[HSE06 + spin-orbit coupling] YbB6 (ytterbium hexaboride) (space group Pm-3m, #221), electron carriers: Seebeck coefficient (1e+18 cm⁻³ doping, 900 K) = -74 μV/K, Seebeck coefficient (1e+19 cm⁻³ doping, 900 K) = -74 μV/K, Seebeck coefficient (1e+20 cm⁻³ doping, 900 K) = -75 μV/K, Seebeck coefficient (1e+21 cm⁻³ doping, 900 K) = -50 μV/K
[r2SCAN + spin-orbit coupling] ZnS (space group P3m1), electrons: Seebeck coefficient (1e+19 cm⁻³ doping, 900 K) = -241 μV/K
[HSE06 + spin-orbit coupling] Ba3AlSb3 (space group Cmce, #64), electron carriers: Seebeck coefficient (1e+21 cm⁻³ doping, 900 K) = -82 μV/K
[r2SCAN + spin-orbit coupling] AgAuAl2O4 (space group P-6m2, #187), holes in the valence band (remark: The undoped crystal's own electrons and holes change the coefficient by 10 μV/K or more up to 10¹⁸ per cm³ at 600 K and up to 10¹⁹ at 900 K, and the second set's often at heavier doping and lower temperature too. Those values hang on the gap, and on giving electrons and holes the same relaxation time. r2SCAN usually makes a gap too narrow. HSE06 gives these bands a gap of 1.36 eV): Seebeck coefficient (1e+18 cm⁻³ doping, 900 K) = 19 μV/K
[r2SCAN + spin-orbit coupling] Ru4Al3B2 (space group P4/mmm, #123), holes in the valence band (remark: The undoped crystal's own electrons and holes change the coefficient by 10 μV/K or more up to 10²¹ per cm³ at 300 K, up to 10²¹ at 600 K and up to 10²¹ at 900 K, and the second set's often at heavier doping and lower temperature too. Those values hang on the overlap, and on giving electrons and holes the same relaxation time. r2SCAN can close a real gap. HSE06 gives these bands no gap): Seebeck coefficient (1e+18 cm⁻³ doping, 900 K) = 8 μV/K, Seebeck coefficient (1e+19 cm⁻³ doping, 900 K) = 8 μV/K, Seebeck coefficient (1e+20 cm⁻³ doping, 900 K) = 8 μV/K, Seebeck coefficient (1e+21 cm⁻³ doping, 900 K) = 8 μV/K
[HSE06 + spin-orbit coupling] BaSr4Te5 (space group I4/mmm, #139), holes in the valence band: Seebeck coefficient (1e+18 cm⁻³ doping, 900 K) = 610 μV/K, Seebeck coefficient (1e+19 cm⁻³ doping, 900 K) = 412 μV/K, Seebeck coefficient (1e+20 cm⁻³ doping, 900 K) = 222 μV/K, Seebeck coefficient (1e+21 cm⁻³ doping, 900 K) = 82 μV/K
[r2SCAN + spin-orbit coupling] Ba3(BO3)P (space group P6_3/mmc, #194), holes in the valence band: Seebeck coefficient (1e+21 cm⁻³ doping, 900 K) = 124 μV/K
[r2SCAN + spin-orbit coupling] Bi4GeSe7 (space group P-3m1, #164), holes in the valence band (remark: The undoped crystal's own electrons and holes change the coefficient by 10 μV/K or more up to 10¹⁸ per cm³ at 300 K, up to 10¹⁹ at 600 K and up to 10²⁰ at 900 K, and the second set's often at heavier doping and lower temperature too. Those values, of which some even have their sign reversed, hang on the gap, and on giving electrons and holes the same relaxation time. r2SCAN usually makes a gap too narrow. HSE06 gives these bands a gap of 0.23 eV): Seebeck coefficient (1e+18 cm⁻³ doping, 900 K) = -38 μV/K, Seebeck coefficient (1e+19 cm⁻³ doping, 900 K) = 17 μV/K
[HSE06 + spin-orbit coupling] SrAl12O19 (strontium hexaluminate) (space group P6_3/mmc, #194), holes in the valence band: Seebeck coefficient (1e+18 cm⁻³ doping, 900 K) = 672 μV/K, Seebeck coefficient (1e+19 cm⁻³ doping, 900 K) = 474 μV/K, Seebeck coefficient (1e+20 cm⁻³ doping, 900 K) = 277 μV/K, Seebeck coefficient (1e+21 cm⁻³ doping, 900 K) = 97 μV/K
[HSE06 + spin-orbit coupling] Zn4B6O12Se (space group I-43m, #217), holes in the valence band: Seebeck coefficient (1e+18 cm⁻³ doping, 900 K) = 851 μV/K, Seebeck coefficient (1e+19 cm⁻³ doping, 900 K) = 653 μV/K, Seebeck coefficient (1e+20 cm⁻³ doping, 900 K) = 455 μV/K, Seebeck coefficient (1e+21 cm⁻³ doping, 900 K) = 256 μV/K
[r2SCAN + spin-orbit coupling] Pd2As (space group Cmc2_1, #36), holes in the valence band (remark: The undoped crystal's own electrons and holes change the coefficient by 10 μV/K or more up to 10²¹ per cm³ at 300 K, up to 10²¹ at 600 K and up to 10²¹ at 900 K, and the second set's often at heavier doping and lower temperature too. Those values, of which some even have their sign reversed, hang on the overlap, and on giving electrons and holes the same relaxation time. r2SCAN can close a real gap. HSE06 gives these bands no gap): Seebeck coefficient (1e+21 cm⁻³ doping, 900 K) = 7 μV/K
[HSE06 + spin-orbit coupling] AgCu2SbSe4 (space group I-42m), holes: Seebeck coefficient (1e+18 cm⁻³ doping, 900 K) = -71 μV/K, Seebeck coefficient (1e+19 cm⁻³ doping, 900 K) = 162 μV/K, Seebeck coefficient (1e+20 cm⁻³ doping, 900 K) = 278 μV/K, Seebeck coefficient (1e+21 cm⁻³ doping, 900 K) = 134 μV/K
[HSE06 + spin-orbit coupling] 27R-silicon carbide (space group R3m, #160), holes in the valence band: Seebeck coefficient (1e+21 cm⁻³ doping, 900 K) = 155 μV/K
[HSE06 + spin-orbit coupling] C8H7CuO2S (space group Pc, #7), holes in the valence band: Seebeck coefficient (1e+18 cm⁻³ doping, 900 K) = 581 μV/K, Seebeck coefficient (1e+19 cm⁻³ doping, 900 K) = 383 μV/K, Seebeck coefficient (1e+20 cm⁻³ doping, 900 K) = 185 μV/K
[r2SCAN + spin-orbit coupling] LuAl3C3 (space group P63/mmc), holes (remark: The undoped crystal's own electrons and holes change the coefficient by 10 μV/K or more up to 10¹⁹ per cm³ at 600 K and up to 10²⁰ at 900 K, and the second set's often at heavier doping and lower temperature too. Those values, of which some even have their sign reversed, hang on the gap, and on giving electrons and holes the same relaxation time. r2SCAN usually makes a gap too narrow. HSE06 gives these bands a gap of 0.70 eV): Seebeck coefficient (1e+19 cm⁻³ doping, 900 K) = 16 μV/K
[HSE06 + spin-orbit coupling] HfP2 (hafnium diphosphide) (space group Pnma, #62), electron carriers: Seebeck coefficient (1e+18 cm⁻³ doping, 900 K) = 1 μV/K
[HSE06 + spin-orbit coupling] high-pressure orthorhombic iron tetraphosphide, electron carriers: Seebeck coefficient (1e+18 cm⁻³ doping, 900 K) = -717 μV/K, Seebeck coefficient (1e+19 cm⁻³ doping, 900 K) = -519 μV/K, Seebeck coefficient (1e+20 cm⁻³ doping, 900 K) = -327 μV/K, Seebeck coefficient (1e+21 cm⁻³ doping, 900 K) = -166 μV/K
[HSE06 + spin-orbit coupling] Ba5Bi2OTe (space group P4/mmm, #123), electron carriers: Seebeck coefficient (1e+18 cm⁻³ doping, 900 K) = -18 μV/K, Seebeck coefficient (1e+19 cm⁻³ doping, 900 K) = -274 μV/K, Seebeck coefficient (1e+20 cm⁻³ doping, 900 K) = -171 μV/K, Seebeck coefficient (1e+21 cm⁻³ doping, 900 K) = -102 μV/K
[HSE06 + spin-orbit coupling] SrCa2(PO4)2 (space group R-3m, #166), electron carriers: Seebeck coefficient (1e+18 cm⁻³ doping, 900 K) = -745 μV/K, Seebeck coefficient (1e+19 cm⁻³ doping, 900 K) = -547 μV/K, Seebeck coefficient (1e+20 cm⁻³ doping, 900 K) = -350 μV/K, Seebeck coefficient (1e+21 cm⁻³ doping, 900 K) = -161 μV/K
[HSE06 + spin-orbit coupling] Cu2BeSiS4 (space group I-42m, #121), electron carriers: Seebeck coefficient (1e+18 cm⁻³ doping, 900 K) = -755 μV/K, Seebeck coefficient (1e+19 cm⁻³ doping, 900 K) = -557 μV/K, Seebeck coefficient (1e+20 cm⁻³ doping, 900 K) = -362 μV/K, Seebeck coefficient (1e+21 cm⁻³ doping, 900 K) = -187 μV/K
[HSE06 + spin-orbit coupling] ZnHfN2 (space group I4_1/amd, #141), electron carriers: Seebeck coefficient (1e+18 cm⁻³ doping, 900 K) = -566 μV/K, Seebeck coefficient (1e+19 cm⁻³ doping, 900 K) = -370 μV/K, Seebeck coefficient (1e+20 cm⁻³ doping, 900 K) = -188 μV/K, Seebeck coefficient (1e+21 cm⁻³ doping, 900 K) = -72 μV/K
[HSE06 + spin-orbit coupling] Rb2PbCl6 (space group Fm-3m), holes: Seebeck coefficient (1e+18 cm⁻³ doping, 900 K) = 873 μV/K, Seebeck coefficient (1e+19 cm⁻³ doping, 900 K) = 675 μV/K, Seebeck coefficient (1e+20 cm⁻³ doping, 900 K) = 477 μV/K, Seebeck coefficient (1e+21 cm⁻³ doping, 900 K) = 280 μV/K
[r2SCAN + spin-orbit coupling] YWC2 (space group Pnma, #62), holes in the valence band (remark: The undoped crystal's own electrons and holes change the coefficient by 10 μV/K or more up to 10²¹ per cm³ at 300 K, up to 10²¹ at 600 K and up to 10²¹ at 900 K, and the second set's often at heavier doping and lower temperature too. Those values, of which some even have their sign reversed, hang on the overlap, and on giving electrons and holes the same relaxation time. r2SCAN can close a real gap. HSE06 gives these bands no gap): Seebeck coefficient (1e+18 cm⁻³ doping, 900 K) = -4 μV/K, Seebeck coefficient (1e+19 cm⁻³ doping, 900 K) = -4 μV/K, Seebeck coefficient (1e+20 cm⁻³ doping, 900 K) = -4 μV/K, Seebeck coefficient (1e+21 cm⁻³ doping, 900 K) = -4 μV/K
[r2SCAN + spin-orbit coupling] LaPdAs (space group P6_3/mmc, #194), electron carriers (remark: The undoped crystal's own electrons and holes change the coefficient by 10 μV/K or more up to 10²¹ per cm³ at 300 K, up to 10²¹ at 600 K and up to 10²¹ at 900 K, and the second set's often at heavier doping and lower temperature too. Those values, of which some even have their sign reversed, hang on the overlap, and on giving electrons and holes the same relaxation time. r2SCAN can close a real gap. HSE06 gives these bands no gap): Seebeck coefficient (1e+18 cm⁻³ doping, 900 K) = 7 μV/K, Seebeck coefficient (1e+19 cm⁻³ doping, 900 K) = 6 μV/K, Seebeck coefficient (1e+20 cm⁻³ doping, 900 K) = -3 μV/K